{"compound": "MnPd14Ti", "space_group": "P4/mmm", "system": "neutral interstitial C atom, 32 atoms per supercell", "method": "PBEsol", "remark": "doubtful", "net spin moment of the cell [μB]": 8.752}
{"compound": "Br2Cl2Mn", "space_group": "P-1", "system": "neutral interstitial H atom, 30 atoms per supercell", "method": "LDA", "net spin moment of the cell [μB]": 19, "largest spin moment on one atom [μB]": 3.896}
{"compound": "ThSe2Cl2", "space_group": "C2/m", "system": "O substituting for Cl, 1 in 12", "method": "rVV10", "net spin moment of the cell [μB]": 1, "largest spin moment on one atom [μB]": 0.085}
{"compound": "InMg2O6V", "space_group": "R3", "system": "neutral vanadium vacancy defect, 40 atoms per supercell", "method": "r²SCAN+SOC", "net spin moment of the cell [μB]": 5, "largest spin moment on one atom [μB]": 0.657, "largest orbital moment on one atom, in size [μB]": 0.003}
{"compound": "AsFeHLiO5", "space_group": "P-1", "system": "Mg on the Li site, substitution level 1/4", "method": "r2SCAN", "remark": "not the ground state", "net spin moment of the cell [μB]": 19, "largest spin moment on one atom [μB]": 4.037}
{"compound": "TiSi2C3", "space_group": "Cm", "system": "Al substituting for Si (site 1 of 4), 1 in 16", "method": "PBEsol", "remark": "doubtful: the cell isn't fully relaxed", "net spin moment of the cell [μB]": 0.999, "largest spin moment on one atom [μB]": 0.162}
{"compound": "Cs2PbCl2At2", "space_group": "I4/mmm", "system": "neutral H interstitial, 35-atom cell", "method": "HSE06+SOC", "net spin moment of the cell [μB]": 0.983, "largest orbital moment on one atom, in size [μB]": 0.012}
{"compound": "alpha-uranium trioxide", "space_group": "P-3m1", "system": "Cl on the O site (2-fold site), substitution level 1/27", "method": "PBEsol", "net spin moment of the cell [μB]": 1, "largest spin moment on one atom [μB]": 0.232}
{"compound": "CuZnP2O7", "space_group": "C2", "system": "neutral P vacancy, 33-atom cell", "method": "r²SCAN+D4", "net spin moment of the cell [μB]": 6, "largest spin moment on one atom [μB]": 1.406}
{"compound": "zircon-type ZrSiO4", "system": "Rh on the Si site, 25% Rh doping", "method": "PBEsol", "net spin moment of the cell [μB]": 1, "largest spin moment on one atom [μB]": 0.468}
{"compound": "YCd2SbO6", "space_group": "R3", "system": "Sn substituting for Sb, 1 in 4", "method": "r²SCAN+D3(BJ)-ATM", "net spin moment of the cell [μB]": 0.989, "largest spin moment on one atom [μB]": 0.121}
{"compound": "CrVO4-type O4PV", "system": "neutral P-on-vanadium antisite, 36 atoms per supercell", "method": "EV93", "remark": "not the ground state", "net spin moment of the cell [μB]": 10, "largest spin moment on one atom [μB]": 1.911}
{"compound": "rutile (titanium dioxide)", "system": "La on the Ti site, 25% La doping", "method": "r2SCAN", "net spin moment of the cell [μB]": 1, "largest spin moment on one atom [μB]": 0.758}
{"compound": "Cs3F3O3Te", "space_group": "R3", "system": "N on the O site, substitution level 1/9", "method": "r²SCAN+D3(BJ)-ATM", "net spin moment of the cell [μB]": 1, "largest spin moment on one atom [μB]": 0.715}
{"compound": "MgPSe3", "system": "Si on the P site in a sheet, 12.5% Si doping", "method": "PBEsol", "remark": "doubtful", "net spin moment of the cell [μB]": 0.946}
{"compound": "MgO2Zn", "space_group": "Pmm2", "system": "neutral Zn vacancy defect (site 1 of 3), 32 atoms per supercell", "method": "vdW-DF-cx", "net spin moment of the cell [μB]": 2, "largest spin moment on one atom [μB]": 0.417}
{"compound": "Cd2Mg3Se6Zn", "space_group": "P3m1", "system": "neutral Mg vacancy defect (site 1 of 3), 48 atoms per supercell", "method": "r2SCAN", "remark": "doubtful: the moment doesn't fit the electron count, so bands are partly filled on this k-mesh", "net spin moment of the cell [μB]": 1.777, "largest spin moment on one atom [μB]": 0.322}
{"compound": "Cd7Se3Te4", "space_group": "R3m", "system": "As on the Te site (site 1 of 4), substitution level 1/12", "method": "MS1", "remark": "doubtful: the moment doesn't fit the electron count, so bands are partly filled on this k-mesh", "net spin moment of the cell [μB]": 0.523, "largest spin moment on one atom [μB]": 0.062}
{"compound": "HS2Ta", "space_group": "R3m", "system": "P on the S site (site 1 of 2), substitution level 1/14", "method": "rev-vdW-DF2", "remark": "doubtful: the moment doesn't fit the electron count, so bands are partly filled on this k-mesh", "net spin moment of the cell [μB]": 0.541, "largest spin moment on one atom [μB]": 0.099}
{"compound": "zinc-blende silicon carbide", "system": "vanadium on the Si site, 3.7% V doping", "method": "PBEsol", "remark": "doubtful: the moment doesn't fit the electron count, so bands are partly filled on this k-mesh", "net spin moment of the cell [μB]": 0.626, "largest spin moment on one atom [μB]": 0.553}
{"compound": "AsLaSeSr", "space_group": "R3m", "system": "P on the Se site, substitution level 1/7", "method": "r²SCAN0", "remark": "doubtful", "net spin moment of the cell [μB]": 1}
{"compound": "Fe3O12RuSr4", "space_group": "P4/mmm", "system": "neutral O vacancy defect (site 4 of 4), 40 atoms per supercell", "method": "PBEsol", "remark": "doubtful: the cells may be in different spin or electronic states, so their differences needn't come from the stated change", "net spin moment of the cell [μB]": 21.47}
{"compound": "AuCoF6", "system": "neutral Au vacancy defect in a sheet, 32 atoms per supercell", "method": "r2SCAN", "net spin moment of the cell [μB]": 11, "largest spin moment on one atom [μB]": 2.124}
{"compound": "CdCl6Cs2Sr", "space_group": "Fm-3m", "system": "neutral interstitial Sr, 30 atoms per supercell", "method": "LDA", "net spin moment of the cell [μB]": 0.002, "largest spin moment on one atom [μB]": 0.002}